Simulation summary

crystal & space group & method & mean distance from the Ba site to its 10 nearest neighbours [Å] \\
\hline
Ba2Ag2Bi2Se3S3 & Pm & r2SCAN & 3.446 \\